Task: estimate the rev-vdW-DF2 result for the reaction Ir(cyclo[CCH2CH2CHCHCH2CH2CH])(MeCp)* → Ir(MeCp)* + cyclo[CCH2CH2CHCHCH2CH2CH]* on Ir(211).
Answer: Ir–C distance in the transition state, breaking bond 2.52 angstrom, magnitude of the imaginary frequency at the transition state in the rigid-slab approximation 150 cm-1, net Bader charge of the adsorbate at the transition state -0.28 e and zero-point vibrational energy correction to the forward reaction barrier -0.02 eV

Task: estimate the rev-vdW-DF2 result for the reaction Ir(C2H4)(Cp)* → Ir(C2H4)* + (Cp)* on Al/Ir-terminated IrAl(110).
Answer: Ir–C distance in the transition state, breaking bond 2.63 angstrom, magnitude of the imaginary frequency at the transition state in the rigid-slab approximation 24 cm-1, net Bader charge of the adsorbate at the transition state -1.29 e and zero-point vibrational energy correction to the forward reaction barrier -0.04 eV